Crystal & Symmetry & Case & Functional & Remark & ε_s \\
\hline
NaCaP & P4/nmm & - & DFT-PBEsol & - & 19 \\
Li5PS & P4/mmm & uniaxially strained by +0.8% along [001] & r2SCAN+D3(BJ)-ATM & - & 14 \\
NaRhTe2 & R-3m & - & r2SCAN+D3(BJ)-ATM & doubtful & 19 \\
HgZn3S3Se & P3m1 & - & DFT-PBEsol & doubtful & 12 \\
NaLiSe & F-43m & - & DFT-PBEsol & - & 8 \\
GeHf2C3 & P3m1 & - & DFT-PBEsol & doubtful & 20 \\
NaTl2AlF6 & Fm-3m & - & DFT-PBEsol & - & 17 \\
Ba4SeTe3 & Cmmm & +1.6% (001) biaxial strain, out-of-plane dimension fixed & DFT-r2SCAN & - & 13 \\